DFT results

crystal; method; result
the gas-phase abstraction Pt(MeCp)(CH3)3 + Cl → Pt(cyclo[C(CH2)CHCHCHCH])(CH3)3 + HCl; ωB97X-D3(BJ); reaction entropy at 298 K and 1 bar 23.4 J/(mol K)
gas-phase reaction SiCl4 + PH3 → PH2SiCl3 + HCl; ωB97X-D3(BJ); "reaction entropy at 298 K and 1 bar 17.1 J/(mol K); zero-point contribution to the reaction enthalpy -2.2 kJ/mol"